Calculated properties

## a regular O atom near the interface of amorphous SiO2 on amorphous InGaZnO4, 0.1 Å into the amorphous SiO2 from interface 2, total charge +1, reaction: O-H → H on another O, sought towards the channel's middle
HISS + transition-state theory with a kT/h prefactor results
remark: one path at one site in one model; not checked against measurements
log10 kf (kf in s⁻¹, ZPE-corrected) at 125 °C: 3.2
log10 kf (kf in s⁻¹, ZPE-corrected) at 400 °C: 7.4
zero-point-corrected log10 of the reverse reaction rate in s⁻¹ at 125 °C: -2.1
zero-point-corrected log10 of the reverse reaction rate in s⁻¹ at 400 °C: 4.3

## Si(100)-(2×1), with one H on each dimer atom, bis(cyclopentadienyl)ruthenium adsorbed, 1.18 nm² cell
transition-state theory on optB88-vdW//r2SCAN+rVV10 results
remark: not checked against measurements
activation energy for molecular desorption from the Arrhenius equation at 250 °C: 0.59 eV
lg(k_des/s⁻¹), molecular desorption, T = 150 °C: 9.2
lg(k_des/s⁻¹), molecular desorption, T = 250 °C: 10.6
lg(k_des/s⁻¹), molecular desorption, T = 350 °C: 11.5
lg(k_des/s⁻¹), molecular desorption, T = 450 °C: 12.1